DFT results

monoclinic hafnium oxide [P2_1/c], C on the O site (C_O), O sublattice position coordinated by 3 Hf atoms, mean separation 2.08 Å, total spin magnetization 1 μB (charge state +1), 0 μB (charge state 0), metastable state of the 0 defect
functional: DFT-r2SCAN
remark: it has rearranged away from the named sites; one charge is never the lowest (negative U); such values missed their lab check
emission width at 0 K (electron capture at charge +1): 0.42 eV